* CdF4Pb [P4/mmm, tetragonal]: GLLB-SC mean electron mass 0.58 electron masses
* Ag3CY [Pm-3m, cubic], on the lattice of ScAg3C: MACE-MPA-0 (machine-learned potential) (remark: without LO-TO splitting) top optical phonon 375 cm⁻¹